At the PBEsol + Landauer transport level, Zn at the (20-21)[1-210] symmetric tilt grain boundary in hcp Ru (substituting for Ru, 4.18 solute atoms per nm²) (remark: the same calculation in r2SCAN missed its lab check on pure metals' clean boundaries; may not be converged) shows a ΔRA relative to the clean boundary of 0.225 fΩ m², an area-specific resistance of 0.697 fΩ m², a mean electron reflection probability of 51.0 % and a Landauer G/A of 0.7318 ×10¹⁵ S/m². According to PBEsol + Landauer transport, Sc at the Σ3 (110) twist grain boundary in bcc Mo (substituting for Mo, 1.19 solute atoms per nm²) (remark: the same calculation in r2SCAN missed its lab check on pure metals' clean boundaries; the solute hardly binds there; the solute's site lies off the boundary plane; the solute changed the boundary's structure; may not be converged) has a ΔRA relative to the clean boundary of 0.094 fΩ m², an area-specific resistance of 0.835 fΩ m², a mean electron reflection probability of 50.0 % and a Landauer G/A of 0.5986 ×10¹⁵ S/m². At the PBEsol + Landauer transport level, W substituting for Ni at the (011) twin boundary in MnP-type NiSi (1.51 solute atoms per nm²) (remark: the same calculation in r2SCAN missed its lab check on pure metals' clean boundaries; may not be converged) shows a ΔRA relative to the clean boundary of 0.13 fΩ m², an area-specific resistance of 1.91 fΩ m², a mean electron reflection probability of 52.2 % and a Landauer G/A of 0.2727 ×10¹⁵ S/m². According to LAK + Landauer transport, Si in the core of the Σ13 (510)[001] STGB in FCC Al (substituting for Al, 0.82 solute atoms per nm²) (remark: the same calculation in r2SCAN missed its lab check on pure metals' clean boundaries; may not be converged) has a ΔRA relative to the clean boundary of -0.005 fΩ m², an area-specific resistance of 0.300 fΩ m², a mean electron reflection probability of 30.0 % and a Landauer G/A of 1.000 ×10¹⁵ S/m². At the PBEsol + Landauer transport level, the Ru impurity in the coherent twin boundary (Σ3 [11̄0](111) symmetric tilt) of FCC Ir (substituting for Ir, 3.12 solute atoms per nm²) (remark: the same calculation in r2SCAN missed its lab check on pure metals' clean boundaries; the solute hardly binds there; the solute's site lies off the boundary plane; may not be converged) shows a ΔRA relative to the clean boundary of 0.0191 fΩ m², an area-specific resistance of 0.116 fΩ m², a mean electron reflection probability of 18.1 % and a Landauer G/A of 1.568 ×10¹⁵ S/m². According to LAK + Landauer transport, Co substituting for Ti at the (101) twin boundary in C54 TiSi₂ (2.49 solute atoms per nm², with a the shortest axis and c the longest) (remark: the same calculation in r2SCAN missed its lab check on pure metals' clean boundaries; may not be converged) has a ΔRA relative to the clean boundary of 1.56 fΩ m², an area-specific resistance of 2.53 fΩ m², a mean electron reflection probability of 62.1 % and a Landauer G/A of 0.2454 ×10¹⁵ S/m². According to LAK + Landauer transport, the CsCl-type RuAl Σ3 (111)[11̄0] symmetric tilt boundary with Zn replacing Al (1.62 solute atoms per nm²) (remark: the same calculation in r2SCAN missed its lab check on pure metals' clean boundaries; may not be converged) has a ΔRA relative to the clean boundary of -0.040 fΩ m², an area-specific resistance of 1.48 fΩ m², a mean electron reflection probability of 67.3 % and a Landauer G/A of 0.4535 ×10¹⁵ S/m². At the LAK + Landauer transport level, substitutional Ru on the Sc sublattice at the Σ11 (113)[11̄0] symmetric tilt boundary in L12 Al₃Sc (0.9 solute atoms per nm²) (remark: the same calculation in r2SCAN missed its lab check on pure metals' clean boundaries; may not be converged) shows a ΔRA relative to the clean boundary of -0.010 fΩ m², an area-specific resistance of 1.76 fΩ m², a mean electron reflection probability of 50.1 % and a Landauer G/A of 0.2846 ×10¹⁵ S/m². At the PBEsol with spin–orbit coupling + Landauer transport level, Cu at the Σ5 (210)[001] symmetric tilt boundary in body-centred cubic W (substituting for W, 1.11 solute atoms per nm²) (remark: the same calculation in r2SCAN missed its lab check on pure metals' clean boundaries; may not be converged) shows a ΔRA relative to the clean boundary of -0.010 fΩ m², an area-specific resistance of 1.58 fΩ m², a mean electron reflection probability of 55.6 % and a Landauer G/A of 0.3521 ×10¹⁵ S/m². At the PBEsol + Landauer transport level, Mo substituting for Ni at the Σ9 (221)[1-10] symmetric tilt grain boundary in CsCl-type NiAl (4.06 solute atoms per nm²) (remark: the same calculation in r2SCAN missed its lab check on pure metals' clean boundaries; a lower structure may exist; may not be converged) shows a ΔRA relative to the clean boundary of 0.27 fΩ m², an area-specific resistance of 1.33 fΩ m², a mean electron reflection probability of 58.7 % and a Landauer G/A of 0.4397 ×10¹⁵ S/m². At the r2SCAN + Landauer transport level, the Sn impurity in the coherent twin boundary (Σ3 [11̄0](111) symmetric tilt) of FCC Rh (substituting for Rh, 1.33 solute atoms per nm²) (remark: this method missed its lab check on pure metals' clean boundaries; the solute hardly binds there; the solute's site lies off the boundary plane; may not be converged) shows a ΔRA relative to the clean boundary of 0.0819 fΩ m², an area-specific resistance of 0.156 fΩ m², a mean electron reflection probability of 25.6 % and a Landauer G/A of 1.646 ×10¹⁵ S/m². According to r2SCAN + Landauer transport, Ti_Co at the Σ9 (221)[11̄0] STGB in fluorite-type CoSi₂ (0.79 solute atoms per nm²) (remark: this method missed its lab check on pure metals' clean boundaries; may not be converged) has a ΔRA relative to the clean boundary of 0.37 fΩ m², an area-specific resistance of 2.35 fΩ m², a mean electron reflection probability of 65.6 % and a Landauer G/A of 0.2791 ×10¹⁵ S/m². At the PBEsol + Landauer transport level, Ag impurity at the fcc Cu Σ9 (114)[11̄0] symmetric tilt GB (substituting for Cu, 0.92 solute atoms per nm²) (remark: the same calculation in r2SCAN missed its lab check on pure metals' clean boundaries; a lower structure may exist; may not be converged) shows a ΔRA relative to the clean boundary of 0.003 fΩ m², an area-specific resistance of 0.121 fΩ m², a mean electron reflection probability of 12.1 % and a Landauer G/A of 0.9985 ×10¹⁵ S/m².